Calculated properties

[rev-vdW-DF2] the reaction SiH3N(CH3)2* → N(CH3)2* + SiH3* on Si-terminated Mo3Si(110) precovered with 8.9 Si per nm², 1.35 nm² cell: d(N–Si) at the transition state for the bond being cleaved = 2.40 angstrom, imaginary frequency of the transition state (magnitude, rigid slab) = 153 cm⁻¹, transition-state net Bader charge of the adsorbate = -0.38 e, zero-point energy correction to the forward activation energy = -0.05 eV
[r2SCAN] amorphous indium gallium zinc oxide with an atomic ratio of In:Ga:Zn = 2:1:3, O atom (bonded to 1 In, 1 Ga and 2 Zn; 2.98 Å from the defect) at an O vacancy holding two H (charge 0; as two H on metals; the missing O was bonded to 3 In and 1 Zn; nearest metals In at 2.0 Å, In at 2.1 Å, Zn at 2.5 Å, In at 2.6 Å and Zn at 3.2 Å) (remark: such values missed their lab check; a learned potential made the glass): C_Q(¹⁷O) = 3.57 MHz, EFG tensor asymmetry = 0.65
[HSE06] hexagonal La2O3, pair made of Zr at the La position and N at the O position (Zr_La–N_O), lowest formation energy configuration for each q (remark: the supercell may bias an open shell's anisotropy; not checked against measurements): algebraically smallest eigenvalue of Pij, the elastic dipole tensor, in the +3 charge state with EF at the valence-band edge (positive if the crystal expands) = 1.7 eV, elastic dipole tensor, middle principal component, q = +3, EF at VBM, positive if the defect expands the lattice = 3.6 eV, largest principal elastic dipole component, q = +3, Fermi level referenced to and set at the VBM (positive sign for lattice dilation) = 4.7 eV
[DD-RSH-CAM] cubic magnesium zinc selenide MgZn7Se8 in F-43m, No. 216, Nb at the Zn position (Nb_Zn), ordered-alloy cell, site 4b, Se coordination number 4, mean interatomic distance to these Se atoms 2.47 Å (remark: a charge may not be stable): maximum stable charge state = 3 e
[HSE06] 4H-SiC, pair made of vanadium at the Si position and Mg at the Si position, 4H polytype, charge -2, spin 1/2, on the quasi-cubic site of Si and the quasi-cubic site of Si, about C1 symmetry, nucleus: C with 2 Si at 1.81 to 1.82 Å, 1 V at 1.85 Å and 1 Mg at 2.11 Å, 1.85 Å from the atom with the most spin: ¹³C isotropic hyperfine parameter a_iso = -27.0 MHz, dipolar part of the ¹³C hyperfine interaction, (A∥ − A_iso)/2 = -4.55 MHz, local spin population from Voronoi analysis = -0.056 electrons, net s-electron spin within the atom's projector augmented-wave sphere = -0.005 electrons, l = 1 component of the spin population in the atom's PAW sphere = -0.041 electrons
[r2SCAN] cubic ruthenium silicide RuSi in Pm-3m, No. 221, Au at the Si position (Au_Si), element-rich limits at μi = μi(pure element) or where a vacancy formation energy reaches zero, other compounds neglected (remark: not checked against measurements; may not be converged with the cell's size): solution energy of Au under Ru-rich conditions, relative to bulk Au = 2.46 eV, solution energy of Au under Si-rich conditions, relative to bulk Au = 2.73 eV
[CCSD(T)//ωB97X-D3(BJ)] protonolysis reaction Zr(NH2)Cl3(g) + NH3(g) → Zr(NH2)2Cl2(g) + HCl(g) (remark: the same calculation in ωB97M-V missed its lab check on transition metals' reaction enthalpies): enthalpy change of the reaction at 298 K = 83.0 kJ/mol
[r²SCAN on HSE06 geometries] m-ZrO2, pair made of Cl at the O position and Al at the Zr position (Cl_O–Al_Zr), charge -1, spin 1/2, on the O site with 3 Zr at a mean 2.09 Å, about C1 symmetry, nucleus: Zr with 6 O at 2.11 to 2.29 Å and 1 Cl at 2.52 Å, with the most spin (remark: hardly checked against measurements for such a metal; the orbital term is left out, and may be large; the isotropic part lacks core polarization; in a test radical the isotropic part was over 25% off the all-electron value): axial hyperfine parameter b of ⁹¹Zr (defined by A∥ = a + 2b) = -8.83 MHz